- gas-phase ligand-exchange reaction W(CH<sub>3</sub>)<sub>6</sub> + AlH<sub>3</sub> → WH(CH<sub>3</sub>)<sub>5</sub> + AlH<sub>2</sub>(CH<sub>3</sub>): transition-state theory with Eckart tunneling on r2SCAN-D4//ωB97X-D3(BJ) (ωB97X-V for some structures) (remark: not checked against measurements; overstated, as the saddle lies below the reactants) log₁₀ of the rate coefficient in cm³ molecule⁻¹ s⁻¹ at 100 °C in the high-pressure limit -11.2, log₁₀ of the rate coefficient in cm³ molecule⁻¹ s⁻¹ at 200 °C in the high-pressure limit -11.7, log₁₀ of the rate coefficient in cm³ molecule⁻¹ s⁻¹ at 300 °C in the high-pressure limit -11.9, log₁₀ of the rate coefficient in cm³ molecule⁻¹ s⁻¹ at 400 °C in the high-pressure limit -12.1
- reaction of Ni(CH<sub>2</sub>CHCH<sub>2</sub>)<sub>2</sub> with HBr to form Ni(CH<sub>2</sub>CHCH<sub>2</sub>)Br and CH<sub>3</sub>CHCH<sub>2</sub> in the gas phase: transition-state theory with Eckart tunneling on r2SCAN-D4//ωB97X-D3(BJ) (remark: the same calculation in ωB97M-V missed its lab check on rates) log₁₀ of the rate coefficient in cm³ molecule⁻¹ s⁻¹ at 100 °C in the high-pressure limit -12.8, log₁₀ of the rate coefficient in cm³ molecule⁻¹ s⁻¹ at 200 °C in the high-pressure limit -12.8, log₁₀ of the rate coefficient in cm³ molecule⁻¹ s⁻¹ at 300 °C in the high-pressure limit -12.8, log₁₀ of the rate coefficient in cm³ molecule⁻¹ s⁻¹ at 400 °C in the high-pressure limit -12.8
- reaction of MoF<sub>5</sub> with H<sub>2</sub>O<sub>2</sub> to form Mo(OOH)F<sub>4</sub> and HF in the gas phase: transition-state theory with Eckart tunneling on PW6B95-D3(BJ)//ωB97X-D3(BJ) (remark: the same calculation in ωB97M-V missed its lab check on rates) log₁₀ of the rate coefficient in cm³ molecule⁻¹ s⁻¹ at 100 °C in the high-pressure limit -15.1, log₁₀ of the rate coefficient in cm³ molecule⁻¹ s⁻¹ at 200 °C in the high-pressure limit -15.0, log₁₀ of the rate coefficient in cm³ molecule⁻¹ s⁻¹ at 300 °C in the high-pressure limit -14.9, log₁₀ of the rate coefficient in cm³ molecule⁻¹ s⁻¹ at 400 °C in the high-pressure limit -14.8
- gas-phase insertion reaction of SiF<sub>2</sub> with YCl<sub>3</sub> giving Y(SiClF<sub>2</sub>)Cl<sub>2</sub>: transition-state theory with Eckart tunneling on ωB97M-V//ωB97X-D3(BJ) (remark: this method missed its lab check on rates; overstated, as the saddle lies below the reactants; may be far slower at low pressure) log₁₀ of the rate coefficient in cm³ molecule⁻¹ s⁻¹ at 100 °C in the high-pressure limit -12.7, log₁₀ of the rate coefficient in cm³ molecule⁻¹ s⁻¹ at 200 °C in the high-pressure limit -13.1, log₁₀ of the rate coefficient in cm³ molecule⁻¹ s⁻¹ at 300 °C in the high-pressure limit -13.3, log₁₀ of the rate coefficient in cm³ molecule⁻¹ s⁻¹ at 400 °C in the high-pressure limit -13.4
- the gas-phase oxidative addition Rh(acac)(cod) + CH4 → RhH(acac)(CH3)(cod), acac: acetylacetonate, cod: 1,5-cyclooctadiene: transition-state theory with Eckart tunneling on PBE0-D3(BJ)//ωB97X-D3(BJ) (remark: the same calculation in ωB97M-V missed its lab check on rates; may be far slower at low pressure) log₁₀ of the rate coefficient in cm³ molecule⁻¹ s⁻¹ at 100 °C in the high-pressure limit -35.0, log₁₀ of the rate coefficient in cm³ molecule⁻¹ s⁻¹ at 200 °C in the high-pressure limit -30.3, log₁₀ of the rate coefficient in cm³ molecule⁻¹ s⁻¹ at 300 °C in the high-pressure limit -27.2, log₁₀ of the rate coefficient in cm³ molecule⁻¹ s⁻¹ at 400 °C in the high-pressure limit -25.0
- gas-phase ligand-exchange reaction BBr<sub>3</sub> + TiCl<sub>4</sub> → BBr<sub>2</sub>Cl + TiBrCl<sub>3</sub>: transition-state theory with Eckart tunneling on PBE0-D3(BJ)//ωB97X-D3(BJ) (remark: not checked against measurements) log₁₀ of the rate coefficient in cm³ molecule⁻¹ s⁻¹ at 100 °C in the high-pressure limit -18.9, log₁₀ of the rate coefficient in cm³ molecule⁻¹ s⁻¹ at 200 °C in the high-pressure limit -18.0, log₁₀ of the rate coefficient in cm³ molecule⁻¹ s⁻¹ at 300 °C in the high-pressure limit -17.4, log₁₀ of the rate coefficient in cm³ molecule⁻¹ s⁻¹ at 400 °C in the high-pressure limit -17.0
- reaction of Mo(CH<sub>2</sub>CHCH<sub>2</sub>)<sub>4</sub> with HCl to form Mo(CH<sub>2</sub>CHCH<sub>2</sub>)<sub>3</sub>Cl and CH<sub>3</sub>CHCH<sub>2</sub> in the gas phase: transition-state theory with Eckart tunneling on PW6B95-D3(BJ)//ωB97X-D3(BJ) (remark: the same calculation in ωB97M-V missed its lab check on rates) log₁₀ of the rate coefficient in cm³ molecule⁻¹ s⁻¹ at 100 °C in the high-pressure limit -23.7, log₁₀ of the rate coefficient in cm³ molecule⁻¹ s⁻¹ at 200 °C in the high-pressure limit -21.4, log₁₀ of the rate coefficient in cm³ molecule⁻¹ s⁻¹ at 300 °C in the high-pressure limit -19.9, log₁₀ of the rate coefficient in cm³ molecule⁻¹ s⁻¹ at 400 °C in the high-pressure limit -18.8
- gas-phase ligand exchange Cu(acac)2 + Al(CH3)3 → Cu(acac)(CH3) + Al(acac)(CH3)2, acac: acetylacetonate: transition-state theory with Eckart tunneling on PW6B95-D3(BJ)//ωB97X-D3(BJ) (remark: not checked against measurements; overstated, as the saddle lies below the reactants) log₁₀ of the rate coefficient in cm³ molecule⁻¹ s⁻¹ at 100 °C in the high-pressure limit -15.1, log₁₀ of the rate coefficient in cm³ molecule⁻¹ s⁻¹ at 200 °C in the high-pressure limit -15.3, log₁₀ of the rate coefficient in cm³ molecule⁻¹ s⁻¹ at 300 °C in the high-pressure limit -15.3, log₁₀ of the rate coefficient in cm³ molecule⁻¹ s⁻¹ at 400 °C in the high-pressure limit -15.3
- reaction of TiCl<sub>4</sub> with CH<sub>3</sub>CH<sub>2</sub>OH to form Ti(CH<sub>3</sub>CH<sub>2</sub>O)Cl<sub>3</sub> and HCl in the gas phase: transition-state theory with Eckart tunneling on ωB97M-V//ωB97X-D3(BJ) (remark: this method missed its lab check on rates) log₁₀ of the rate coefficient in cm³ molecule⁻¹ s⁻¹ at 100 °C in the high-pressure limit -16.5, log₁₀ of the rate coefficient in cm³ molecule⁻¹ s⁻¹ at 200 °C in the high-pressure limit -16.0, log₁₀ of the rate coefficient in cm³ molecule⁻¹ s⁻¹ at 300 °C in the high-pressure limit -15.7, log₁₀ of the rate coefficient in cm³ molecule⁻¹ s⁻¹ at 400 °C in the high-pressure limit -15.5
- abstraction IrCl(CO)<sub>3</sub>(g) + SiH<sub>3</sub>(g) → Ir(CO)<sub>3</sub>(g) + SiH<sub>3</sub>Cl(g): transition-state theory with Eckart tunneling on PBE0-D3(BJ)//ωB97X-D3(BJ) (remark: not checked against measurements; in ωB97M-V at 300 °C it's limited by collisions, so only an upper bound; overstated, as the saddle lies below the reactants; strong spin-orbit coupling is left out) log₁₀ of the rate coefficient in cm³ molecule⁻¹ s⁻¹ at 100 °C in the high-pressure limit -9.4, log₁₀ of the rate coefficient in cm³ molecule⁻¹ s⁻¹ at 200 °C in the high-pressure limit -9.3, log₁₀ of the rate coefficient in cm³ molecule⁻¹ s⁻¹ at 300 °C in the high-pressure limit -9.3, log₁₀ of the rate coefficient in cm³ molecule⁻¹ s⁻¹ at 400 °C in the high-pressure limit -9.5
- gas-phase silyl group transfer between MoO<sub>2</sub>I<sub>2</sub> and SiHCl<sub>3</sub> producing MoO<sub>2</sub>(SiCl<sub>3</sub>)I and HI: transition-state theory with Eckart tunneling on CCSD(T)//ωB97X-D3(BJ) (remark: not checked against measurements; its basis overbinds saddles with such heavy atoms, so the barrier is probably too low) log₁₀ of the rate coefficient in cm³ molecule⁻¹ s⁻¹ at 100 °C in the high-pressure limit -37.8, log₁₀ of the rate coefficient in cm³ molecule⁻¹ s⁻¹ at 200 °C in the high-pressure limit -32.9, log₁₀ of the rate coefficient in cm³ molecule⁻¹ s⁻¹ at 300 °C in the high-pressure limit -29.7, log₁₀ of the rate coefficient in cm³ molecule⁻¹ s⁻¹ at 400 °C in the high-pressure limit -27.4
- the gas-phase ligand exchange SnH3Cl + AlH3 → SnH4 + AlH2Cl: transition-state theory with Eckart tunneling on CCSD(T)//ωB97X-D3(BJ) (remark: not checked against measurements; overstated, as the saddle lies below the reactants; its basis overbinds saddles with such heavy atoms, so the barrier is probably too low) log₁₀ of the rate coefficient in cm³ molecule⁻¹ s⁻¹ at 100 °C in the high-pressure limit -9.4, log₁₀ of the rate coefficient in cm³ molecule⁻¹ s⁻¹ at 200 °C in the high-pressure limit -9.4, log₁₀ of the rate coefficient in cm³ molecule⁻¹ s⁻¹ at 300 °C in the high-pressure limit -9.7, log₁₀ of the rate coefficient in cm³ molecule⁻¹ s⁻¹ at 400 °C in the high-pressure limit -10.0